With SG4, we obtain for Y3Sn3Ge (Cmcm) (remark: doubtful: the cell and its end members may not have kept one structure) a mixing energy relative to Y3Ge4 and Y3Sn4 in the Cmcm structure of 41.94 meV per atom.